- Al<sub>2</sub>TaNbO<sub>8</sub> (#5): MACE-MPA-0 (machine-learned potential) (remark: doubtful) volume per atom 10.0 A^3/atom
- h-BN (#194), ε<sub>biax</sub> = +1% in the (0001) plane: DFT (LDA) electron effective mass m* 0.50 m_e
- BaAg<sub>4</sub>PSb (#160): DFT (r2SCAN) (remark: doubtful: it includes the strain energy of another functional's geometry) formation energy per atom -0.33 eV/atom
- Li2TaNbO6 (R3): revPBE hole effective mass (harmonic mean over directions) 1.863 m_e
- Cs<sub>3</sub>LuCl<sub>3</sub>Br<sub>3</sub> (#160), external pressure of 1.5 GPa: DFT (PBEsol) volume per atom 37.5 A^3/atom
- 8H-SiC (P63mc), +0.5% uniaxial strain along [1-100]: DFT (PBE) cell length a 3.106 angstrom, c-axis length 20.23 angstrom, ρ<sub>calc</sub> 3.160 g/cc, mean nearest-neighbour (NN) spacing 1.897 angstrom, d<sub>min</sub>(C–first shell) 1.896 angstrom, first-shell C bond distance (max.) 1.903 angstrom; vs experiment: unstrained SiC (8H, P63mc): a = 3.079, c = 20.147 Å; unstrained SiC (phase not stated): density = 3.22 g/cm³ (whisker)
- LaPbAlNbO<sub>6</sub> (#131): r2SCAN+rVV10 formation energy per atom -2.86 eV/atom
- CrO<sub>2</sub> (#62), without spin polarization: DFT (PBEsol) density of states N(E) averaged over approximately E<sub>F</sub> ± 0.4 eV 0.832 states/eV per atom, total energy with respect to the ferromagnetically initialized calculation 401.5 meV per Cr atom
- Fe<sub>2</sub>SeTe, isolated sheet: DFT (PBEsol) electron work function 4.48 eV
- Fe<sub>4</sub>PtPdNi<sub>2</sub> (#25), ε<sub>biax</sub> = -1.5% in the (100) plane: DFT (PBEsol) theoretical band-gap energy 0.00 eV
- Pb<sub>2</sub>SSe (#166): DFT (PBEsol) K<sub>0</sub> 57 GPa
- V<sub>2</sub>Mo<sub>4</sub>Co<sub>7</sub> (#166): DFT (PBE) magnetic moment per atom 0.00 μB per atom